Calculated properties

According to r²SCAN, Au6InAl (C2/m) has an ε″ (interband, 3 eV) of 8.9 and an ε″ (interband, 5 eV) of 4.5.